Computed values

crystal	functional	remark	thermochemical threshold at 0 K [eV]
gas-phase dissociative electron attachment e⁻ + MoOCl(OEt) → MoOCl⁻ + OEt	r2SCAN-D4//ωB97X-D3(BJ)	not checked against measurements; a ground state's spin is unsure; a structure keeps a stray imaginary mode	2.75